Q: What does HSE06 + Boltzmann transport with a constant mean free path give for Rh₈Zn₅B₄ [Cmmm] (r2SCAN cell and atomic positions, with b > a > c) (remark: not checked against measurements)?
A: The transverse orbital magnetoresistance Δρ/ρ (averaged over three axes, with field times mean free path at 100 T nm) is 3.1 %, the transverse orbital magnetoresistance Δρ/ρ (averaged over three axes, with field times mean free path at 1000 T nm) is 71 %, the longitudinal orbital magnetoresistance Δρ/ρ (averaged over three axes, with field times mean free path at 100 T nm) is 1.8 % and the longitudinal orbital magnetoresistance Δρ/ρ (averaged over three axes, with field times mean free path at 1000 T nm) is 31 %.

Q: What does r2SCAN + Boltzmann transport with a constant mean free path give for ScAuAl [P6̄2c] (r2SCAN-relaxed structure) (remark: not checked against measurements)?
A: The transverse orbital magnetoresistance Δρ/ρ (averaged over three axes, with field times mean free path at 100 T nm) is 3.2 %, the transverse orbital magnetoresistance Δρ/ρ (averaged over three axes, with field times mean free path at 1000 T nm) is 40 %, the longitudinal orbital magnetoresistance Δρ/ρ (averaged over three axes, with field times mean free path at 100 T nm) is 0.89 % and the longitudinal orbital magnetoresistance Δρ/ρ (averaged over three axes, with field times mean free path at 1000 T nm) is 8.3 %.

Task: estimate the PBEsol + Boltzmann transport with a constant mean free path result for TlCu2S2 [I4/mmm] (r2SCAN structure) (remark: not checked against measurements).
Answer: transverse orbital magnetoresistance Δρ/ρ (averaged over three axes, with field times mean free path at 100 T nm) 0.99 %, transverse orbital magnetoresistance Δρ/ρ (averaged over three axes, with field times mean free path at 1000 T nm) 38 %, longitudinal orbital magnetoresistance Δρ/ρ (averaged over three axes, with field times mean free path at 100 T nm) 0.47 % and longitudinal orbital magnetoresistance Δρ/ρ (averaged over three axes, with field times mean free path at 1000 T nm) 16 %

Task: estimate the LAK + Boltzmann transport with a constant mean free path result for LuNi₄P₂ [P4₂/mnm] (r2SCAN-relaxed structure) (remark: not checked against measurements).
Answer: transverse orbital magnetoresistance Δρ/ρ (averaged over three axes, with field times mean free path at 100 T nm) 3.4 %, transverse orbital magnetoresistance Δρ/ρ (averaged over three axes, with field times mean free path at 1000 T nm) 64 %, longitudinal orbital magnetoresistance Δρ/ρ (averaged over three axes, with field times mean free path at 100 T nm) 1.6 % and longitudinal orbital magnetoresistance Δρ/ρ (averaged over three axes, with field times mean free path at 1000 T nm) 23 %

Q: What does r2SCAN + SOC + Boltzmann transport with a constant mean free path give for yttrium nickel borocarbide [I4/mmm] (r2SCAN-relaxed structure) (remark: not checked against measurements)?
A: The transverse orbital magnetoresistance Δρ/ρ (averaged over three axes, with field times mean free path at 100 T nm) is 1.2 %, the transverse orbital magnetoresistance Δρ/ρ (averaged over three axes, with field times mean free path at 1000 T nm) is 30 %, the longitudinal orbital magnetoresistance Δρ/ρ (averaged over three axes, with field times mean free path at 100 T nm) is 0.53 % and the longitudinal orbital magnetoresistance Δρ/ρ (averaged over three axes, with field times mean free path at 1000 T nm) is 15 %.

Q: What does HSE06 + Boltzmann transport with a constant mean free path give for AgAuCd₂ [Fm3̄m] (r2SCAN-relaxed structure) (remark: not checked against measurements; the lattice has imaginary phonons at 295 K in one or more functionals)?
A: The transverse orbital magnetoresistance Δρ/ρ (averaged over three axes, with field times mean free path at 100 T nm) is 0.62 %, the transverse orbital magnetoresistance Δρ/ρ (averaged over three axes, with field times mean free path at 1000 T nm) is 22 %, the longitudinal orbital magnetoresistance Δρ/ρ (averaged over three axes, with field times mean free path at 100 T nm) is 0.32 % and the longitudinal orbital magnetoresistance Δρ/ρ (averaged over three axes, with field times mean free path at 1000 T nm) is 11 %.

Task: estimate the r2SCAN + Boltzmann transport with a constant mean free path result for rock-salt hafnium carbide (r2SCAN-relaxed structure) (remark: not checked against measurements).
Answer: transverse orbital magnetoresistance Δρ/ρ (averaged over three axes, with field times mean free path at 100 T nm) 1.3 %, transverse orbital magnetoresistance Δρ/ρ (averaged over three axes, with field times mean free path at 1000 T nm) 57 %, longitudinal orbital magnetoresistance Δρ/ρ (averaged over three axes, with field times mean free path at 100 T nm) 0.10 % and longitudinal orbital magnetoresistance Δρ/ρ (averaged over three axes, with field times mean free path at 1000 T nm) 2.0 %

Q: What does HSE06 + Boltzmann transport with a constant mean free path give for LaNiPO [P4/nmm] (r2SCAN-relaxed structure) (remark: not checked against measurements)?
A: The transverse orbital magnetoresistance Δρ/ρ (averaged over three axes, with field times mean free path at 100 T nm) is 0.35 %, the transverse orbital magnetoresistance Δρ/ρ (averaged over three axes, with field times mean free path at 1000 T nm) is 27 %, the longitudinal orbital magnetoresistance Δρ/ρ (averaged over three axes, with field times mean free path at 100 T nm) is 0.12 % and the longitudinal orbital magnetoresistance Δρ/ρ (averaged over three axes, with field times mean free path at 1000 T nm) is 6.3 %.